Calculated properties

| Crystal | Symmetry | Functional | Electronic density of states at the Fermi level N(EF) [per eV per atom] |
|---|---|---|---|
| YSc2Rh | Immm | r²SCAN | 0.97 |
| tetragonal TaVPdAu | P4mm | r²SCAN | 0.40 |
| orthorhombic Y3Cu | Cmcm | r²SCAN | 0.82 |
| monoclinic Ca8Au2In | C2/m | r²SCAN | 0.58 |